Simulation summary

Ba4Y2Cu5PdO14 in Fmmm by r²SCAN+U → average QTAIM charge of Ba 1.57 e, average QTAIM charge of Y 2.24 e, average QTAIM charge of Cu 1.12 e, average QTAIM charge of Pd 0.95 e, average QTAIM charge of O -1.24 e
CsFeAsF6 in C2, no. 5 by r²SCAN+U → Curie–Weiss temperature -0.75 K
LiCaUN3 in P21/m by DFT-r2SCAN → formation energy from the elements -1.3 eV per atom
Mg11In9Ga4 in Cmmm, no. 65 by DFT-r2SCAN → average QTAIM charge of Mg 1.47 e, average QTAIM charge of In -1.10 e, average QTAIM charge of Ga -1.55 e
CaCrF6 in Fm-3m, no. 225 by r²SCAN+U → average QTAIM charge of Ca 1.73 e, average QTAIM charge of Cr 2.38 e, average QTAIM charge of F -0.68 e
K2Cu2GeS4 in P2/c, no. 13 by DFT-r2SCAN → hydrostatic pressure coefficient of the energy gap 68.4 meV/GPa, calculated dE_g/d ln V -2.54 eV, calculated slope of the minimum direct gap vs. ln(V/V_0) -2.46 eV, bulk modulus (K) 37.1 GPa
YSc2P3 in P-3m1, no. 164 by DFT-r2SCAN → ε_2^inter(3 eV) 11, ε_2^inter(5 eV) 8.8
CuCoZrS4 in Imma, no. 74 by DFT-r2SCAN → elastic constant C11 170 GPa, elastic constant C12 56.6 GPa, elastic constant C13 71.5 GPa, elastic constant C22 168 GPa, elastic constant C23 77.6 GPa, elastic constant C33 134 GPa
HfZrZn2In in Amm2, no. 38 by DFT-r2SCAN → D(E_F) 0.41 per eV per atom
ScNbSi in P4/nmm, no. 129 by DFT-r2SCAN → net spin moment 0.2 μB/atom
Gd2TeS2 in P-3m1, no. 164 by r²SCAN+rVV10 → electron effective mass m* 1.60 m₀
ScZnGa4 in Immm, no. 71 by DFT-r2SCAN → elastic constant C44 39.9 GPa, elastic constant C55 45.9 GPa, elastic constant C66 34.6 GPa
PdSO3 in C2/m, no. 12 by DFT-HSE06 → calculated direct band gap 2.28 eV, calculated band gap in the presence of spin-orbit coupling 2.27 eV
Ti6NiGe2 in P-62m, no. 189 by DFT-r2SCAN → average QTAIM charge of Ti 1.03 e, average QTAIM charge of Ni -2.30 e, average QTAIM charge of Ge -1.93 e
Sr2NiMoO6 in I4/m, no. 87 by r²SCAN+U → G-modulus 60.6 GPa, Young's modulus E 160 GPa, Poisson's ratio ν 0.32, ρ_calc 5.80 g/cm³, bulk modulus (K) 152 GPa, A^U 0.23
NiGe2 in Fm-3m, no. 225 by DFT-r2SCAN → real part of the dielectric function at 633 nm 13, ε″(633 nm) 29